r2SCAN + SOC + Boltzmann transport with a constant mean free path gives face-centered cubic Tl (r2SCAN structure) (remark: the same calculation in r2SCAN missed its lab check; the lattice has imaginary phonons at 295 K in one or more functionals) an ordinary weak-field Hall coefficient at 295 K (negative if electron-like) of 1.58 ×10⁻¹⁰ m³/C.